Calculated properties

r²SCAN+rVV10 gives ZnHg₃Te₄ in R3m, no. 160 (remark: doubtful: it includes the strain energy of another functional's geometry) an enthalpy of formation of -0.23 eV/atom. DFT-PBEsol predicts that Zr₃NbSi₂C₂ in P3m1, no. 156 has an enthalpy of formation of -0.80 eV/atom. When CuGaSe2 (I-42d) is measured, the formation enthalpy is -316.6 kJ/mol. DFT (r2SCAN) predicts that copper gallium selenide (CuGaSe₂) in P-4m2, no. 115 has an enthalpy of formation of -0.57 eV/atom. vdW-DF-cx gives VIr₂Zn in P4/mmm, no. 123 (remark: doubtful: it includes the strain energy of another functional's geometry) an enthalpy of formation of -0.47 eV/atom. hybrid DFT (HSE06) gives Na₂Al₂OSe₃ in C2, no. 5 an enthalpy of formation of -1.52 eV/atom. OFR2 predicts that ZrNbAl₄ in F-43m, no. 216 has an enthalpy of formation of -0.45 eV/atom. MS2 gives Li₂SrI₄ in C2/m, no. 12 (remark: doubtful: it includes the strain energy of another functional's geometry) an enthalpy of formation of -1.62 eV/atom. DFT-PBEsol predicts that IrNi₂GaB in P4/mmm, no. 123 has an enthalpy of formation of -0.20 eV/atom.